Calculated properties

With DFT-PBEsol, we obtain for monoclinic VNb3As4Te4 in C2 (external pressure of 2 GPa) a calculated band gap E_g of 0.00 eV.